At the DD-r2SCANH level, Sc$_2$AlF$_9$ (P-3m1) (biaxially strained by -2.4% in the (0001) plane, cell otherwise fixed) shows a calculated smallest direct gap of 13.79 eV.

At the r2SCAN level, monoclinic Cu$_2$GeS$_3$ (Cc) ((010) biaxial strain, ε = +0.5%) shows a lattice constant a of 6.455 Å, a lattice constant b of 11.17 Å, a lattice constant c of 6.476 Å, a density of 4.453 g/cm³, a mean distance to the nearest neighbour of 2.251 Å and a shortest distance from S to its first shell of neighbours of 2.213 Å. In the lab, Cu2GeS3 (Cc) shows a = 5.3 Å (on the paper's own axes). In the lab, unstrained Cu2GeS3 (monoclinic, Cc) shows a density of 4.413 g/cm³ (calculated from X-ray cell).

At the PBEsol level, ZnCd3As4O14 (C2) shows a mean electronic relative permittivity of 3.900 and a long-wavelength refractive index (mean over directions) of 1.975.

According to PET-OMAD-S (machine-learned potential), Ta$_2$NbCN$_2$ (Pm) has a formation energy of -1.0 eV/atom.

According to LDA, double perovskite Sr2AlTaO6 (Fm-3m) (-1.2% uniaxial strain along [001]) has a lowest optical phonon at the zone centre (negative if imaginary) of -75.81 cm⁻¹.

At the HSE06 level, Pb2Sn2Se2STe (Cm) (+3% biaxial strain in the (001) plane) (remark: doubtful: the cells may differ in a second way, such as a distortion that only some of them made, so their differences needn't come from the stated change) shows a mean distance to the nearest neighbour of 2.888 Å.

At the PBEsol level, Ca$_2$InIO$_6$ (R3) (remark: doubtful) shows a mean electronic relative permittivity of 6.098 and a long-wavelength refractive index (mean over directions) of 2.470.

At the HSE06 level, NaScIn$_2$Cl$_6$ (R3) shows a calculated smallest direct gap of 4.315 eV, a shear modulus (Hill average) of 5.91 GPa, a Young's modulus (Hill average) of 15.79 GPa, an elastic constant C11 of 27.97 GPa, an elastic constant C12 of 18.26 GPa and an elastic constant C13 of 10.89 GPa.

According to MS-PBEl, MgHg$_2$ZnS$_4$ (P3m1) has a hole mass (harmonic mean over directions) of 0.326 m_e.

At the r2SCAN level, CsAgI$_2$ (P4/nmm) (remark: doubtful: two programs disagree under PBEsol) shows an electron effective mass of 0.42 m_e.

At the r2SCAN level, TaPt$_5$ (C2/m) ((001) biaxial strain, ε = -3%) shows a lowest optical phonon at the zone centre (negative if imaginary) of 102.9 cm⁻¹.

At the r2SCAN level, ZnCN$_2$ (R-3m) shows an electron effective mass of 0.67 m_e.